Computed values

8-layer WS2 with AbA BcB CaC AbA BcB CaC AbA BcB stacking (atomic planes listed from the bottom, A/B/C for anions and a/b/c for cations) was studied in r2SCAN+rVV10 (remark: not checked against measurements), where its CBM weight on layer 3 from the bottom equals 0.00 %, its CBM weight on layer 4 from the bottom equals 0.00 %, its CBM weight on layer 5 from the bottom equals 0.00 %, its CBM weight on layer 6 from the bottom equals 0.00 %, its CBM weight on layer 7 from the bottom equals 0.00 % and its CBM weight on layer 8 from the bottom equals 0.00 %.

an 8-layer stack of H-MoTe2 in AbA BcB CaC AbA BcB CaC AbA BcB stacking (atomic planes listed from the bottom, A/B/C for anions and a/b/c for cations) was studied in HSE06 on r2SCAN+rVV10 geometries (remark: not checked against measurements), where its CBM weight on layer 3 from the bottom equals 23 %, its CBM weight on layer 4 from the bottom equals 8 %, its CBM weight on layer 5 from the bottom equals 2 %, its CBM weight on layer 6 from the bottom equals 0.00 %, its CBM weight on layer 7 from the bottom equals 0.00 % and its CBM weight on layer 8 from the bottom equals 0.00 %.